Computed values

binary-encounter-Bethe (BEB) theory on Hartree-Fock orbitals with an ωB97M-V threshold run on gaseous GeMe3(SMe), name: (methanethiolato)trimethylgermane (remark: not checked against measurements) finished: maximum total electron ionization cross section σ_max = 18.9 Å², electron ionization (EI) cross-section peak energy = 68 eV
harmonic transition-state theory on r2SCAN+rVV10//rev-vdW-DF2 run on surface reaction AlBrCl* → AlBr* + Cl* on the Al-terminated γ-TiAl(110) surface (remark: the same calculation in rev-vdW-DF2 missed its lab check on barriers; the slab's lower magnetic state isn't used) finished: lg(k_fwd/s⁻¹) at 200 °C = 8.5, lg(k_fwd/s⁻¹) at 300 °C = 9.2, lg(k_fwd/s⁻¹) at 400 °C = 9.7, log10 of the site-normalized backward rate constant in s⁻¹ at unit coverages, 300 °C = 11.6
r2SCAN ΔSCF on r2SCAN+rVV10 geometries run on amorphous HfO₂ with 6.7 OH groups/nm², C atom (bonded to 2 H, C and I) of intact adsorbed EtI, adsorption density 0.84 nm⁻² (remark: its lab check passed, but had no case like this; one small patch, and a learned potential made the glass) finished: carbon 1s ionisation energy referred to the adsorbate-free surface's vacuum level after calibration against a single measured line = 290.31 eV
r2SCAN run on InGaZnO₄ quenched into the amorphous state at 270 K ps⁻¹, O atom (bonded to 1 In and 2 Ga; 3.05 Å from the defect) at an O vacancy holding one H (charge -1; as H on metal; the missing O was bonded to 1 In, 1 Ga and 2 Zn; nearest metals Zn at 1.8 Å, In at 2.0 Å, Ga at 2.2 Å, Zn at 2.3 Å and In at 3.4 Å) (remark: such values missed their lab check; a learned potential made the glass; it may ionize in a larger cell; metals trap two of the electrons, and in HSE06 such forms are almost never as stable as charge +1; includes a lasting rearrangement of the glass) finished: ¹⁷O quadrupolar coupling constant C_Q = 4.80 MHz, ηQ = 0.43
ωB97M-V//ωB97X-D3(BJ) run on gas-phase negative ion formation via e⁻ + Ni(O)H → NiH⁻ + O (remark: not checked against measurements; a ground state's spin is unsure) finished: thermodynamic energy threshold E_thr at 0 K = 2.51 eV
r2SCAN run on GaN (gallium(III) nitride) (space group No. 186), fluorine interstitial at an a-type edge dislocation threading along [0001], Burgers vector 1/3⟨11-20⟩, line along [0001], glide plane (1-100), core structure: 5/7 ring, one defect per 10.4 Å of line (remark: this method missed its lab check in Si) finished: binding energy to the dislocation, positive if they attract, Fermi level 51% of the way up the gap, charge +1 at the core and -1 in the bulk = 3.96 eV, binding energy to the dislocation in charge state +1 (positive = attractive) = 6.15 eV, binding energy to the dislocation in charge state 0 (positive = attractive) = 4.64 eV, binding energy to the dislocation in charge state -1 (positive = attractive) = 2.68 eV
HSE06 run on β-Si3N4 (space group P63/m), Ge on N's site, charge +2, spin 1/2, on the N site with 3 Si at a mean 1.73 Å, about C1 symmetry (remark: this charge is never the stable one) finished: sum of Ge atomic spin populations = 0.33 electrons, sum of N atomic spin populations = 0.42 electrons, sum of Si atomic spin populations = 0.24 electrons
HSE06 run on GaSb (gallium antimonide), point defect H_Sb, chemical potentials referenced to the elemental phases (remark: an unsure finite-size correction; not checked against measurements) finished: formation energy with the Fermi level at midgap = 2.81 eV, lowest-formation-energy charge state at midgap = -2 e, formation energy (charge +2, Fermi level at VBM) = 2.61 eV, formation energy (charge 0, Fermi level at VBM) = 2.92 eV, formation energy (charge -2, Fermi level at VBM) = 3.69 eV
PBE0-D3(BJ)//ωB97X-D3(BJ) run on gaseous IrF2Cl2, name: dichlorodifluoroiridium (remark: not checked against measurements; a ground state's spin is unsure) finished: adiabatic ionization energy = 10.65 eV
ωB97M-V//ωB97X-D3(BJ) run on gas-phase dissociative electron attachment e⁻ + CoCp → Co + Cp⁻ (remark: not checked against measurements; unsure, as CCSD(T) disagrees) finished: thermodynamic energy threshold E_thr at 0 K = 1.29 eV
rev-vdW-DF2//r2SCAN+rVV10 run on Ir(111), with a quarter layer of O in fcc hollows (2×2), after adsorbing 11.8 Cl per nm², removal of one surface atom as IrCl2(g), surface unit cell of 1.02 nm² (remark: not checked against measurements; a rebuilt layer, which a real surface needn't reach; an upper bound; its electronic state is in doubt; r2SCAN+rVV10's magnetism here may be an artefact) finished: lowest removal energy found among the sites, with any ligands supplied by the surface = 4.16 eV
HSE06-D3(BJ)//r2SCAN+rVV10 run on α-cristobalite SiO2(101) with 4.9 single silanols per nm², etch step (*O)2HfF2 + H2O(g) → (*O)HfF2(OH) + *OH (H2O breaking the Hf-O back bond; once the site has reacted with 1 HF; Hf in place of the reacting Si atom; the site also has a dative bond to *OH), 1.63 nm² cell (remark: not checked against measurements) finished: pre-reaction adsorption energy (negative = favorable) = -0.90 eV, E(product) − E(separated reactants) = 0.03 eV
r2SCAN with HSE06 band edges run on zinc-blende CdS (space group F-43m), Mo on Cd's site, in the growth that favours it most, with chemical potentials relative to the elements of 0 eV for Mo and -0.12 eV for Cd (remark: not checked against measurements) finished: formation energy (charge +2, Fermi level at VBM) = -0.76 eV, formation energy (charge +1, Fermi level at VBM) = 0.69 eV, formation energy with the Fermi level at midgap = 1.35 eV
r2SCAN run on amorphous In-Ga-Zn-O (In:Ga:Zn = 1:1:2), O atom (bonded to 1 Ga and 2 Zn; 3.68 Å from the defect) at an O vacancy (charge +2; the missing O was bonded to 2 In and 1 Ga; nearest metals In at 2.2 Å, Ga at 2.5 Å, In at 2.5 Å, Zn at 3.4 Å and In at 3.9 Å) (remark: such values missed their lab check; a learned potential made the glass; includes a lasting rearrangement of the glass) finished: ¹⁷O quadrupolar coupling constant C_Q = 4.69 MHz, ηQ = 0.09
ωB97M-V//r2SCAN+rVV10 run on GaF₃(011̄2) (5-fold-coordinated site), reaction GaI2* + F* + SiI4(g) → GaI3* + SiFI3(g) at a top Ga atom (originally bonded to 5 F), surface unit cell of 2.01 nm² (remark: not checked against measurements; a state may be metastable) finished: reaction energy for uptake of the ligand = 0.18 eV
B2GP-PLYP-D3(BJ)//ωB97X-D3(BJ) run on dissociative electron attachment to gas-phase InF₃(CO) producing InF₃⁻ and CO (remark: not checked against measurements) finished: thermodynamic energy threshold E_thr at 0 K = -1.98 eV
PBE0-D3(BJ)//ωB97X-D3(BJ) run on gas-phase EI fragmentation FeH(CO)₃ + e⁻ → [Fe(CO)₃]⁺ + H + 2e⁻ (remark: not checked against measurements) finished: thermodynamic energy threshold E_thr at 0 K = 9.56 eV
r2SCAN run on Sc-doped m-HfO₂ (P21/c), 18.8 cat% Sc, with 4.69% compensating O vacancies, no applied stress, one SQS realization with cell contents Hf₂₆Sc₆O₆₁ (remark: not checked against measurements) finished: ⟨ε∞⟩ = 4.43
PBE0-D3(BJ)//ωB97X-D3(BJ) run on dissociative electron attachment to gas-phase SbBr₂(NH₂) producing SbBr₂⁻ and NH₂ (remark: not checked against measurements; a ground state's spin is unsure) finished: thermodynamic energy threshold E_thr at 0 K = 0.73 eV
rev-vdW-DF2 run on conversion of SiH₄* + Br* to SiH₃* + HBr* on the Si termination of C49-TiSi₂(021) (cell axes a < c < b) (remark: DFT didn't follow the whole path) finished: Si-H separation at the saddle point for the dissociating bond = 2.13 Å, length of the forming H-Br bond in the transition state = 1.74 Å, modulus of the imaginary harmonic frequency of the transition structure on a rigid slab = 545 1/cm, transition-state net Bader charge of the adsorbate = -0.43 e, ZPVE correction to the forward barrier height = -0.13 eV
r2SCAN run on wurtzite GaN with Nd on 4.17% of the cation sites, stress-free, one quasi-random Ga46Nd2N48 cell, single domain (remark: not checked against measurements) finished: stiffness coefficient C11 = 334 GPa, stiffness coefficient C12 = 129 GPa, stiffness coefficient C13 = 100 GPa, stiffness coefficient C33 = 365 GPa, stiffness coefficient C44 = 89 GPa
B2GP-PLYP-D3(BJ)//ωB97X-D3(BJ) run on gas-phase ion-pair formation e⁻ + HfF4(PMe3) → HfF4⁻ + PMe3⁺ + e⁻ (remark: not checked against measurements) finished: thermodynamic energy threshold E_thr at 0 K = 8.30 eV
r2SCAN run on polar orthorhombic (Pca21) Hf0.5Zr0.5O2 with Ga on 6.25% of the cation sites and compensating vacancies on 1.56% of the O sites, (001) film at -3% biaxial strain, one quasi-random Hf15Zr15Ga2O63 cell, lowest unconstrained path found for polarization reversal in 32 formula units (remark: not checked against measurements; the path passes a structure below both polar states) finished: ΔEsw (switching barrier) = 28.9 meV per formula unit
r2SCAN-D4//ωB97X-D3(BJ) run on gas-phase dissociation GaH2(NMe3) → GaH(NMe3) + H (remark: not checked against measurements) finished: bond dissociation energy (BDE) at 0 K = 2.16 eV